First-principles data

formula	symmetry	case	method	remark	result
non-crystalline InGaZnO4 formed by cooling at 3 kelvin per picosecond	-	O atom (bonded to 1 In, 1 Ga and 1 Zn; 2.98 Å from the defect) at an O vacancy (charge 0; the missing O was bonded to 1 In, 1 Ga and 2 Zn; nearest metals Ga at 1.6 Å, Zn at 1.9 Å, Zn at 2.5 Å, In at 2.5 Å and Ga at 3.5 Å)	r2SCAN	not checked against measurements; a learned potential made the glass; with the core hole its sign may differ	initial-state O 1s core-level binding energy shift relative to the O average in the defect-free film -0.62 eV; initial-state oxygen 1s core-electron binding energy minus that of the same atom without the defect -0.33 eV
OH-terminated amorphous HfO2 (6.7 OH nm⁻²)	-	O atom (bonded to H and C, and to Hf of the surface) of intact adsorbed iPrOH, areal coverage of 0.84 per square nanometer	PBEsol ΔSCF on r2SCAN+rVV10 geometries	not checked against measurements; one small patch, and a learned potential made the glass	core-level O 1s binding-energy shift (relative to O bonded to H and C in gaseous iPrOH) -0.78 eV
cyclo[CH2CH2CH2CHCH]* + * → cyclo[CH2CH2CHCHCH]* + H* on NiSi(111) (Ni/Si-terminated)	-	-	r2SCAN+rVV10//rev-vdW-DF2	not checked against measurements	ΔEr (each adsorbed species calculated separately) -0.77 eV
Ge (germanium)	Fd-3m, No. 227	Ge-site N at the (111) ESF, charge q = +1, vs. the same site in the bulk crystal	r2SCAN (VASP)	not checked against measurements	segregation energy in a cubic-stacked layer 1.2 Å from the fault centre -0.001 eV; E_site at d = 2.0 Å from the fault center (hexagonal layer) -0.014 eV; E_site at d = 4.5 Å from the fault center (hexagonal layer) -0.003 eV; segregation energy in a cubic-stacked layer 5.3 Å from the fault centre -0.024 eV; segregation energy in a cubic-stacked layer 8.6 Å from the fault centre -0.005 eV
the reaction PH* → H* + P* on Al/Ni-terminated NiAl(110)	-	-	rev-vdW-DF2	this method missed its lab check	transition-state energy relative to the adsorbed reactant 0.33 eV
amorphous phase of In-Ga-Zn-O with 1:1:4 cation stoichiometry	-	O atom (bonded to 2 In, 1 Ga and 1 Zn; 2.72 Å from the defect) at an O vacancy (charge 0; the missing O was bonded to 1 In, 1 Ga and 1 Zn; nearest metals Ga at 1.4 Å, In at 1.8 Å, Zn at 2.5 Å, In at 3.5 Å and In at 3.5 Å)	LAK on r2SCAN geometries	such values missed their lab check; a learned potential made the glass	nuclear quadrupole coupling constant C_Q of ¹⁷O 2.16 MHz
Al solute at the Σ5(310)[001] STGB in fcc Cu	-	solute replacing Cu at 2.1 Å from the GB plane, coverage of 1 atom per 0.81 nm²	r2SCAN	this method missed its lab check	dopant or impurity segregation energy, bulk Cu substitutional site as zero (negative if trapped) -0.01 eV
isolated Ca⁰–Os⁰ atom pair	-	energy: CM frame, scattering: classical, potential: repulsive part, state: lowest found	scalar-relativistic ωB97M-V	not checked against measurements	transport cross section at 100 eV 4.08 Å²; transport cross section at 300 eV 2.63 Å²; transport cross section at 1000 eV 1.48 Å²; transport cross section at 3000 eV 0.781 Å²
one extra Zn atom in porous carbon-doped silicon oxide (SiCOH) with two methyl groups for each three Si	-	averaged over the lowest-energy site in each cell	HSE06 on r2SCAN geometries	not checked against measurements; the glass is a bond-switching model	transition level (2+/0) above Ev 2.59 eV
amorphous phase of In-Ga-Zn-O with 1:3:6 cation stoichiometry	-	O atom (neighbours Ga at 1.90 Å (which has 3 O), Ga at 1.91 Å (4 O), Zn at 2.03 Å (4 O), Zn at 2.36 Å (4 O); 2.59 Å from the defect) at an O vacancy (charge +1; the missing O was bonded to 2 Ga and 1 Zn; nearest metals Ga at 1.7 Å, Ga at 1.7 Å, Zn at 2.0 Å, Zn at 3.1 Å and Zn at 3.5 Å)	LAK on r2SCAN geometries	not checked against measurements; a learned potential made the glass; this form is never the stable one in HSE06	¹⁷O isotropic hyperfine coupling constant -83.0 MHz; smallest-magnitude principal value of the ¹⁷O hyperfine tensor -75.0 MHz; intermediate-magnitude principal value of the ¹⁷O hyperfine tensor -75.0 MHz; oxygen-17 principal hyperfine parameter A of largest magnitude -99.0 MHz
surface reaction CCHCHCHCHCC(ads) + O(ads) → CCHCHCCHCC(ads) + OH(ads) on Ru(10-15)	-	-	r2SCAN+rVV10//rev-vdW-DF2	not checked against measurements	ΔEr (each adsorbed species calculated separately) -0.05 eV
theta-aluminum(III) oxide	-	Al-site vacancy (V_{Al}), charge -1, spin 1, on the Al site with 4 O at a mean 1.77 Å, about C2h symmetry, nucleus: Al with 6 O at 1.85 to 2.02 Å, 1.89 Å from the atom with the most spin, mean of 4 alike	DD-PBE0 on HSE06 geometries	the isotropic part lacks core polarization	a_iso(²⁷Al) -12.4 MHz; axial hyperfine coupling constant b of ²⁷Al with A∥ = a + 2b 0.62 MHz